{"compound": "•N≡Ga2Al dangling bond with an added F, near the interface of Si3N4 on polar-face Al0.25Ga0.75N", "system": "depth 1.1 Å in the Al0.25Ga0.75N, N-polar (000-1) face against Si3N4, interface 2", "method": "TASK", "remark": "one site in one model; a metastable level in HSE06; a lower structure may be missing; involves a charge at which the stack's own anions bond to each other; the carrier is trapped on other atoms nearby; the same calculation in HSE06 missed its lab check", "energy of the +4/+2 transition level relative to the valence-band edge of Al0.25Ga0.75N [eV]": 0.36, "energy of the +2/+1 transition level relative to the valence-band edge of Al0.25Ga0.75N [eV]": 1.11, "energy of the +2/0 transition level relative to the valence-band edge of Al0.25Ga0.75N [eV]": 1.00}
{"compound": "Al2O3/Al0.25Ga0.75N(0001) with Ga_Al near the interface", "system": "Al2O3/Al0.25Ga0.75N interface #1 (Ga-polar, (0001)), 1.7 Å on the amorphous Al2O3 side, bonded to 5 O", "method": "HISS", "remark": "one site in one model; a metastable level in HSE06; the same calculation in HSE06 missed its lab check", "energy of the -1/-2 transition level relative to the valence-band edge of Al0.25Ga0.75N [eV]": 4.22}
{"compound": "Ga vacancy near the SiO2 interface on both polar faces of Al0.25Ga0.75N", "system": "1.2 Å into the Al0.25Ga0.75N from interface 2 (N-face (000-1) Al0.25Ga0.75N against SiO2), site bonded to 4 N", "method": "HISS", "remark": "one site in one model; the defect moves or rebonds away from this site; not converged with the cell's size; an unsure charge correction; the same calculation in HSE06 missed its lab check", "energy of the -2/-3 transition level relative to the valence-band edge of Al0.25Ga0.75N [eV]": 2.67}